Calculated properties

Compound; Symmetry; Case; Functional; Quadrupole coupling eQVzz/h of ²⁵Mg [MHz]; Field-gradient asymmetry η; Net spin on the atom (in its Voronoi cell) [electrons]; Net s spin on the atom (in its PAW sphere) [electrons]; Net p spin on the atom (in its PAW sphere) [electrons]; Net d spin on the atom (in its PAW sphere) [electrons]
MgO (magnesium oxide); Fm-3m; Ag at the Mg position, charge +1, spin 1, about Oh symmetry, nucleus: Mg with 6 O at 2.06 to 2.11 Å, 4.25 Å from the atom with the most spin, mean of 6 alike; HSE06; 1.04; 0.00; 0.008; 0.001; 0.002; 0.001